According to r²SCAN+D4, PtTe (space group P3̄m1) has a bulk modulus B_0 of 38 GPa.

According to DFT (r2SCAN), LaNb₂O₆ (space group C2/m) has a bulk modulus B_0 of 134 GPa.

At the DFT (r2SCAN) level, Co7Pt (space group Fm-3m) shows a bulk modulus B_0 of 209 GPa.

According to DFT (r2SCAN), Ba₂Cu₂ThS₅ (space group C2/m) has a bulk modulus B_0 of 53 GPa.

According to DFT (r2SCAN), Sr3HfGe2O9 (space group P-3m1) has a bulk modulus B_0 of 184 GPa.

According to DFT (r2SCAN), PbSi23 (space group P3m1) has a bulk modulus B_0 of 92 GPa.

At the r²SCAN+rVV10 level, Cs₂CdO₂ (space group I4/mmm) shows a bulk modulus B_0 of 28 GPa.

At the DFT (r2SCAN) level, CsRh₆Al₄As₂ (space group P4/mmm) shows a bulk modulus B_0 of 79 GPa.